DFT results

monoclinic ordered TiBr$_{1.5}$Cl$_{0.5}$I (Pm) by N12 (remark: doubtful: the cells may differ in a second way, such as a distortion that only some of them made, so their differences needn't come from the stated change) => density of electronic states g(E) within roughly 0.4 eV on either side of the Fermi level 0.989 states/eV per atom
orthorhombic Ag$_5$CuSn$_2$ (Fmm2) by HISS => density of electronic states g(E) within roughly 0.4 eV on either side of the Fermi level 0.228 states/eV per atom
orthorhombic ordered Hf$_{0.25}$Ti$_{1.75}$N (Imm2), neutral N-site vacancy (V$_{N}$) (site 3 of 3), 36-atom supercell by HISS => density of electronic states g(E) within roughly 0.4 eV on either side of the Fermi level 0.366 states/eV per atom
tetragonal ZnGeAs$_2$ (P$\bar{4}$m2), Si at the Ge position (Si$_{Ge}$), sublattice concentration 1/8 by hybrid DFT (HSE06) => density of electronic states g(E) within roughly 0.4 eV on either side of the Fermi level 0.022 states/eV per atom
tetragonal TiCo$_2$Al$_2$ (I4/mmm) by PBEsol+SOC (remark: doubtful: the average over energy may be far from the value at the Fermi level itself, and can even change the other way) => density of electronic states g(E) within roughly 0.4 eV on either side of the Fermi level 0.950 states/eV per atom
tetragonal PtAu (P4/nmm), neutral Au-site vacancy (V$_{Au}$), 36-atom supercell by hybrid DFT (HSE06) => density of electronic states g(E) within roughly 0.4 eV on either side of the Fermi level 0.586 states/eV per atom
tetragonal NbW$_3$Si$_8$ (P4/mmm), neutral Si-site vacancy (V$_{Si}$) (site 4 of 4), 48-atom supercell by MS-B86bl => density of electronic states g(E) within roughly 0.4 eV on either side of the Fermi level 0.292 states/eV per atom
Al6CoCu2Ir (P3m1), Pt substituting for Ir (Pt_Ir), 1 in 4 by vdW-DF => density of electronic states g(E) within roughly 0.4 eV on either side of the Fermi level 0.264 states/eV per atom